{"formula": "tetragonal ZrTi2AgN", "sg": "#123", "xc": "GGA-PBEsol", "average volume per atom [Å3/atom]": 15}
{"formula": "RuAsTe", "sg": "P21/c", "case": "+3.6% shear strain between [100] and [010]", "xc": "MACE-MPA-0 (machine-learned potential)", "frequency of the lowest Γ-point optical mode (negative values denote imaginary frequencies) [cm^-1]": 88.05}
{"formula": "NbTa3CN3", "sg": "P3m1", "xc": "AM05", "calculated energy gap [eV]": 0.0}
{"formula": "hexagonal ScAlSi", "sg": "#189", "xc": "r2SCAN+SOC", "remark": "doubtful: it includes the strain energy of another functional's geometry", "formation energy per atom [eV per atom]": -0.6}